Simulation summary

* Si (C2/m), (001)-oriented surface, H-terminated 4.7 Å slab: HSE06 hybrid DFT E_vac − E_VBM 5.74 eV
* ordered Ba₀.₅Sr₀.₅Si₂ (C222₁), (110)-oriented surface, 20.0 Å thick film: HSE06 hybrid DFT E_vac − E_VBM 3.43 eV
* ordered GaSe₀.₅S₀.₅ (P3m1), 2D slab, 2L: r2SCAN meta-GGA E_vac − E_VBM 5.85 eV
* Cr₄SO₃Br₄, 2D slab: DFT-LDA (remark: doubtful) E_vac − E_VBM 5.33 eV